Computed values

Calculations on La2Rh3ZnAs4 [P-4m2] with r2SCAN yield a plasma frequency of 3.92 eV, a rms Fermi velocity of 5.49 ×10⁵ m/s, a resistivity times mean free path of 18.6 ×10⁻¹⁶ Ω m², a lowest plasma frequency of 2.81 eV, a highest plasma frequency of 4.37 eV and a resistivity times mean free path along best axis of 15.6 ×10⁻¹⁶ Ω m².

Calculations on Sn2CuIr [P-3m1] with r2SCAN yield a plasma frequency of 6.60 eV, a rms Fermi velocity of 8.72 ×10⁵ m/s, a resistivity times mean free path of 10.1 ×10⁻¹⁶ Ω m², a lowest plasma frequency of 4.78 eV, a highest plasma frequency of 7.34 eV and a resistivity times mean free path along best axis of 8.15 ×10⁻¹⁶ Ω m².

With r2SCAN, we obtain for OsCe3 [Pnma] a plasma frequency of 1.67 eV, a rms Fermi velocity of 1.35 ×10⁵ m/s, a resistivity times mean free path of 29.7 ×10⁻¹⁶ Ω m², a lowest plasma frequency of 1.45 eV, a highest plasma frequency of 1.93 eV and a resistivity times mean free path along best axis of 25.0 ×10⁻¹⁶ Ω m².

Calculations on AlAg6Mg12 [R-3] with r2SCAN yield a plasma frequency of 5.69 eV, a rms Fermi velocity of 8.56 ×10⁵ m/s, a resistivity times mean free path of 13.9 ×10⁻¹⁶ Ω m², a lowest plasma frequency of 5.57 eV, a highest plasma frequency of 5.92 eV and a resistivity times mean free path along best axis of 12.5 ×10⁻¹⁶ Ω m².

Calculations on La2ScPt4Sn3 [P-4m2] with r2SCAN yield a plasma frequency of 3.14 eV, a rms Fermi velocity of 3.14 ×10⁵ m/s, a resistivity times mean free path of 19.3 ×10⁻¹⁶ Ω m², a lowest plasma frequency of 2.50 eV, a highest plasma frequency of 3.42 eV and a resistivity times mean free path along best axis of 15.9 ×10⁻¹⁶ Ω m².

With r2SCAN, we obtain for Sn6PdY2 [Cmmm] a plasma frequency of 4.44 eV, a rms Fermi velocity of 7.81 ×10⁵ m/s, a resistivity times mean free path of 20.5 ×10⁻¹⁶ Ω m², a lowest plasma frequency of 2.92 eV, a highest plasma frequency of 5.38 eV and a resistivity times mean free path along best axis of 14.4 ×10⁻¹⁶ Ω m².

With r2SCAN, we obtain for AgCu3La2As4 [P-4m2] a plasma frequency of 3.80 eV, a rms Fermi velocity of 8.68 ×10⁵ m/s, a resistivity times mean free path of 32.2 ×10⁻¹⁶ Ω m², a lowest plasma frequency of 0.78 eV, a highest plasma frequency of 4.62 eV and a resistivity times mean free path along best axis of 22.0 ×10⁻¹⁶ Ω m².

With r2SCAN, we obtain for W2RhIr9 [P4/mmm] a plasma frequency of 5.12 eV, a rms Fermi velocity of 4.49 ×10⁵ m/s, a resistivity times mean free path of 9.40 ×10⁻¹⁶ Ω m², a lowest plasma frequency of 3.56 eV, a highest plasma frequency of 5.74 eV and a resistivity times mean free path along best axis of 7.62 ×10⁻¹⁶ Ω m².

With r2SCAN, we obtain for Pd3Ag13 [Amm2] a plasma frequency of 6.90 eV, a rms Fermi velocity of 11.0 ×10⁵ m/s, a resistivity times mean free path of 11.8 ×10⁻¹⁶ Ω m², a lowest plasma frequency of 6.65 eV, a highest plasma frequency of 7.29 eV and a resistivity times mean free path along best axis of 10.8 ×10⁻¹⁶ Ω m².

Calculations on AgRhSr2N [P4/mmm] with r2SCAN yield a plasma frequency of 4.52 eV, a rms Fermi velocity of 6.62 ×10⁵ m/s, a resistivity times mean free path of 17.0 ×10⁻¹⁶ Ω m², a lowest plasma frequency of 2.84 eV, a highest plasma frequency of 6.71 eV and a resistivity times mean free path along best axis of 8.41 ×10⁻¹⁶ Ω m².

With r2SCAN, we obtain for GaIr6Cr5 [Immm] a plasma frequency of 3.10 eV, a rms Fermi velocity of 2.39 ×10⁵ m/s, a resistivity times mean free path of 13.4 ×10⁻¹⁶ Ω m², a lowest plasma frequency of 2.35 eV, a highest plasma frequency of 3.55 eV and a resistivity times mean free path along best axis of 10.4 ×10⁻¹⁶ Ω m².

Calculations on Mn2MgCsI8 [R-3] with r2SCAN+U+rVV10 yield a plasma frequency of 0.94 eV, a rms Fermi velocity of 1.42 ×10⁵ m/s, a resistivity times mean free path of 86.7 ×10⁻¹⁶ Ω m² and a spin polarisation of current of 100 %.